Calculated properties

* W2RuCo2Si4 (P3m1): PET-OMat-S (machine-learned potential) formation energy -0.18 eV per atom